With DFT (PBEsol), we obtain for the Tb-Ta-Os compound TbTa2Os2 [I4/mmm] (remark: 4f moments left out) a magnetization M of 0.00 μB/atom.
With DFT (r2SCAN), we obtain for Y3WB7 (yttrium tungsten boride) [Cmcm] a compression modulus of 178 GPa.
Calculations on TiGe2O6 [P4_2/mnm] with r2SCAN+rVV10 yield a rigidity modulus of 137 GPa and a tensile modulus of 349 GPa.
With r2SCAN, averaged at 300 K, over all directions, we obtain for Mg2CdZnS4 (magnesium cadmium zinc sulfide) [I-42m] a mean hole effective mass m_h* of 1.16 m_e.
With DFT (r2SCAN), we obtain for a (211)-oriented C16 CuAl2 surface a surface energy γ of 1.25 J m⁻².
With DFT (r2SCAN), we obtain for the (001) face of Ca5Si3 (calcium silicide) [I4/mcm] a work function φ of 3.91 eV.
With DFT (r2SCAN), we obtain for the Cu-Pt-Ga compound Cu2PtGa [P4/mmm] a calculated band gap of 0.00 eV.
With DFT (r2SCAN), we obtain for B2 RhGa [Pm-3m] a theoretical density of 10.57 g/cc, a signed distance to the hull of all other phases (positive above) of -58 meV/atom, a cohesive energy of 4.85 eV atom⁻¹ and a N(E_F) of 0.30 per eV per atom.